DFT results

- polar orthorhombic (Pca21) ZrO2 with La on 6.25% of the cation sites and compensating vacancies on 1.56% of the O sites, clamped to the polar phase's (111) plane at +1% biaxial strain, in its own lowest orientation, one quasi-random Zr30La2O63 cell: r²SCAN+rVV10 average Bader charge of La 2.14 e, average Bader charge of Zr 2.69 e, average Bader charge of O -1.35 e